heavily doped InP (F-43m) with 1.56% substitution of In by Ca ([Ca] = 3.1×10²⁰ cm⁻³), periodic array of neutral dopants, at the undoped r2SCAN+rVV10 lattice
functional: r²SCAN
remark: not checked against measurements
change in the Fermi level's distance below the VBM on including SOC (rigid bands of the undoped host holding as many holes): 0.025 eV

heavily doped InSb (F-43m) with 1.56% substitution of Sb by Ge ([Ge] = 2.3×10²⁰ cm⁻³), periodic array of neutral dopants, at the undoped r2SCAN+rVV10 lattice
functional: r²SCAN
remark: not checked against measurements
change in the Fermi level's distance below the VBM on including SOC (rigid bands of the undoped host holding as many holes): 0.124 eV